When Co1 Ge2 Y1 (Cmcm, No. 63) is calculated with MACE-MPA-0 (machine-learned potential), the atomic volume is 17.9 A^3/atom.
When DyCu3B2 (P6/mmm) is calculated with hybrid DFT (HSE06), the theoretical band-gap energy is 0.00 eV.
When Nb2 Re2 S5 Te3 (P3m1, No. 156) (+1% biaxial strain in the (0001) plane) is calculated with r²SCAN+D3(BJ), the atomic volume is 20.9 A^3/atom.
When Si1 Sn1 (P3m1, No. 156) (-0.75% biaxial strain in the (0001) plane) is calculated with B1WC, the theoretical minimum vertical band gap is 1.309 eV.